First-principles data

crystal & space group & system & functional & result \\
\hline
grattarolaite (Fe3O3(PO4)) & - & - & r2SCAN+U & calculated E_gap 2.76 eV \\
TbVO4 & I41/a & - & r²SCAN & shear modulus 65 GPa; Young's modulus E 173 GPa \\
Y2Co2Ge2C & C2/m & - & r²SCAN & bulk elastic modulus 117 GPa \\
Ag2HgSnSe2S2 & C2 & (110) face & r2SCAN+rVV10 & surface energy σ 0.42 J m⁻² \\
AgZnInTe3 & Cm & - & r2SCAN+rVV10 & calculated E_gap 0.55 eV \\
Cu2VO3(AsO4) & Cm & (010) face & r2SCAN+U & VBM depth below vacuum 7.88 eV \\
yttrium sesquitelluride (Y2Te3) & Fddd & start: r²SCAN, carriers: electrons & G0W0 from r2SCAN & G₀W₀ conduction-band effective mass in the light-mass direction 0.34 m_0; G0W0 electron effective mass along the heaviest direction 0.35 m_0; assured G0W0 electron DOS effective mass 0.48 m_0; G0W0 Fermi surface complexity factor for electrons 4.3; assured n-type complexity factor calculated with G0W0 1.8 \\
ordered NiGe0.125Si0.875 & P-1 & (1-10) face, spin-restricted & r²SCAN & surface energy σ 1.79 J m⁻² \\
CdGe2I6 & P-31m & - & r2SCAN+rVV10 & enthalpy of formation -0.44 eV per atom \\
Sc2Fe3Si & P6_3/mmc & - & r²SCAN & total magnetic moment per atom 0.00 Bohr magnetons per atom \\
LaUO4 & Fddd & - & r²SCAN & mean surface energy of the equilibrium morphology 0.748 J m⁻²; fraction of the Wulff shape covered by the predominant {hkl} family 64 %; flatness of the equilibrium crystal shape 1.15; elongation of the Wulff polyhedron 1.39; sphericity of the Wulff shape 0.85; E_f of a 5 nm nanoparticle -3.641 eV per atom \\
Fe3CoGa & R-3m & (0001) face & r2SCAN+rVV10 & surface energy σ 2.52 J m⁻² \\